We ran r2SCAN+U+rVV10 on RbTlCoBr4 (P21/m) and found that its largest spin moment within a sphere is 2.58 μB.

When Sc2FeGa8 (P4/mmm) is calculated with r2SCAN, the volume is 16 Å³ per atom.

When Sr(IO3)2·H2O (C2/c) is calculated with r2SCAN, the energy above hull is 5 meV/atom, the cohesive energy is 3.51 eV/atom, the density is 4.53 g/cm³ and the formation energy with spin-orbit coupling is -1.097 eV/atom. Experimentally, Sr(IO3)2(H2O)1 (phase not stated) has a formation enthalpy of -1310.4 kJ/mol (298 K).

We ran r2SCAN on CoRhIr2 (I-4m2) and found that its net magnetic moment is 0.0 μB per atom.

When Sc2CrZrS6 (R3) is calculated with r2SCAN, the bulk over shear modulus is 2.90, the longitudinal sound speed is 5.93 km/s, the transverse sound speed is 2.88 km/s, the mean sound speed is 3.24 km/s, the Debye temperature is 352 K and the minimum lattice thermal conductivity is 0.87 W/(m K).

When ErRuGe (Pnma) is calculated with r2SCAN, the elastic constant (C44) is 56.2 GPa, the elastic constant (C55) is 46.0 GPa and the elastic constant (C66) is 67.7 GPa.

We ran r2SCAN on CaMg2Ga (Cmcm) and found that its mean Bader basin volume (Ca) is 16.5 Å³, its mean Bader basin volume (Mg) is 15.7 Å³ and its mean Bader basin volume (Ga) is 48.8 Å³.

We ran r2SCAN on Sc4Rh2CuZn (R-3m) and found that its field gradient Vzz (Rh) is 0.09 ×10²¹ V/m², its field gradient's asymmetry (Rh) is 0.00, its field gradient Vzz (Cu) is 0.19 ×10²¹ V/m², its field gradient's asymmetry (Cu) is 0.00, its quadrupole coupling size (Cu) is 1.00 MHz and its highest NQR line (Cu) is 0.501 MHz.

When Y8Ge5P (I-4) is calculated with r2SCAN, the volume is 24 Å³ per atom.

We ran r2SCAN on FeNiP (I-4m2) and found that its elastic constant (C11) is 250 GPa, its elastic constant (C12) is 106 GPa, its elastic constant (C13) is 85.0 GPa, its elastic constant (C33) is 238 GPa, its elastic constant (C44) is 74.2 GPa and its elastic constant (C66) is 95.6 GPa.

When LaMg2Cu2Sn2 (R-3m) is calculated with r2SCAN, the nearest neighbours (Cu–Sn) is 2.61 Å, the nearest neighbours (Mg–Cu) is 2.93 Å and the nearest neighbours (La–Sn) is 3.36 Å.

When Sr2ScInTe5 (Cmc2_1) is calculated with r2SCAN+rVV10, the quadrupole coupling size (In) is 177 MHz and the highest NQR line (In) is 27.8 MHz.

We ran r2SCAN+rVV10 on C18H24N10O12Zn (P-1) and found that its energy above hull is 182 meV/atom, its cohesive energy is 4.76 eV/atom and its density is 1.83 g/cm³.

We ran r2SCAN+rVV10 shifted to the HSE06 gap on RbLi2CuSe2 (I4/mmm) and found that its refractive index at 589 nm (across c) is 2.04 and its refractive index at 589 nm (along c) is 2.28.

When Ca3Cu6P5 (Pmmn) is calculated with r2SCAN, the electrons per atom (filled shells, Cu 3d) is 9.7, the band centre from the Fermi level (filled shells, Cu 3d) is -3.41 eV, the electrons per atom (filled shells, P 3p) is 4.4 and the band centre from the Fermi level (filled shells, P 3p) is -3.52 eV.

We ran r2SCAN on RhCuAl2 (Cmme) and found that its electrons per atom (filled shells, Rh 4d) is 8.5, its band centre from the Fermi level (filled shells, Rh 4d) is -3.66 eV, its electrons per atom (filled shells, Cu 3d) is 9.7, its band centre from the Fermi level (filled shells, Cu 3d) is -4.07 eV, its electrons per atom (filled shells, Al 3p) is 2.3 and its band centre from the Fermi level (filled shells, Al 3p) is -4.78 eV.

When Sc3TaCo4 (P4/mmm) is calculated with r2SCAN (remark: metallic, and in good metals electrons carry most of the heat), the bulk over shear modulus is 1.65, the longitudinal sound speed is 5.48 km/s, the transverse sound speed is 3.17 km/s, the mean sound speed is 3.52 km/s, the Debye temperature is 422 K and the minimum lattice thermal conductivity is 1.1 W/(m K).

We ran r2SCAN on NbV2Ru (P4/mmm) and found that its plasma frequency is 5.88 eV, its rms Fermi velocity is 6.39 ×10⁵ m/s, its resistivity times mean free path is 9.62 ×10⁻¹⁶ Ω m², its lowest plasma frequency is 5.84 eV, its highest plasma frequency is 5.91 eV and its resistivity times mean free path along best axis is 9.44 ×10⁻¹⁶ Ω m².

We ran r2SCAN+U on Mn3Sn(PO4)4 (Pm) and found that its energy above hull is 30 meV/atom, its density is 3.84 g/cm³ and its formation energy with spin-orbit coupling is -2.313 eV/atom.

When Tb3Cu3Sb4 (I-43d) is calculated with r2SCAN, the distance to the next valence band is 0.00 eV.

When Ho9CSb5O4 (P4/n) is calculated with r2SCAN, the states at the Fermi level is 0.076 per eV per atom.

When Sc2FeCuC (P4/mmm) is calculated with r2SCAN, the interband ε2 (0.5 eV) is 55, the interband ε2 (0.75 eV) is 35, the interband ε2 (1 eV) is 19, the interband ε2 (1.25 eV) is 15, the interband ε2 (1.5 eV) is 14 and the interband ε2 (2 eV) is 13.

We ran r2SCAN on Y3Ru2Hg (P4/mmm) and found that its wavelength (dip in reflectance) is 440 nm and its reflectance (dip in reflectance) is 37 %.

When Sr2Pb (Pnma) is calculated with r2SCAN, the electron density of states mass is 0.094 m_e, the effective density of conduction states at 300 K is 7.2e+17 per cm³, the distance to the next conduction band is 0.02 eV, the hole mass is 0.29 m_e, the hole density of states mass is 0.68 m_e and the effective density of valence states at 300 K is 1.4e+19 per cm³.